With HSE06, we obtain for RuCo2Al3 (110) (P4/mmm) (6.1-Å-thick slab) a calculated band gap of 0.0 eV.